Computed values

Sn2Te5 in C2/m, (100) surface, 11.7 Å film by r2SCAN => conduction band minimum below the vacuum level 3.85 eV
Cu₂FeAlO₄ in P3̄m1, (112̄0) surface, 7.0 Å thick layer by r2SCAN+rVV10 => conduction band minimum below the vacuum level 4.44 eV
ordered Ba₀.₅Sr₀.₅Te in R3m, (112̄0) surface, 4.7 Å thick layer by PBEsol+D3(BJ) => conduction band minimum below the vacuum level 1.77 eV
ScWN₃ in P2₁/m, (010) surface, 5.2 Å thick layer by PBEsol => conduction band minimum below the vacuum level 3.15 eV
HgTeCl in P1̄, two-dimensional (2D) nanosheet, layer count 1 by rVV10 => conduction band minimum below the vacuum level 4.37 eV
InI₂ (indium(II) iodide), (001) slab, approx. thickness 11 Å, Cl instead of the outermost I by r2SCAN => conduction band minimum below the vacuum level 3.97 eV
SrZnAsF in P4/nmm, (100) surface, 4.1 Å thick layer by r2SCAN => conduction band minimum below the vacuum level 2.95 eV
SrTeO₄ (strontium tellurate) in P2/c, (010) surface, 12.1 Å thick layer by HSE06 => conduction band minimum below the vacuum level 2.70 eV
ordered In₀.₅Ga₀.₅N, (100) slab, ~8 Å thick ({11-20} of the parent hexagonal lattice) by PBEsol => conduction band minimum below the vacuum level 4.77 eV
PbO2, (110) film, about 9 Å thick, with S for the outermost O by optB88-vdW => conduction band minimum below the vacuum level 6.18 eV
CaBi₂O₄ in C2/m, (110) surface, 13.3 Å thick layer by PBEsol => conduction band minimum below the vacuum level 3.61 eV
TlFeBr₄ in Pnna, (001) surface, 10.1 Å thick layer by r2SCAN (remark: not the ground state) => conduction band minimum below the vacuum level 5.46 eV
Cs₃AuO (cesium auride oxide) in P6₃/mmc, (101̄0) surface, 6.7 Å thick layer by vdW-DF3-opt1 => conduction band minimum below the vacuum level 1.80 eV
Zr₂N₂O in C2/m, (010) surface, 6.4 Å thick layer by r2SCAN => conduction band minimum below the vacuum level 2.92 eV
ZrGeO₄ (zirconium germanate) in I4₁/amd, (110) surface, 11.9 Å thick layer by AM05 => conduction band minimum below the vacuum level 3.73 eV
RbKSc₂As₂O in I4mm, (100) surface, 8.7 Å thick layer by HSE12s => conduction band minimum below the vacuum level 1.56 eV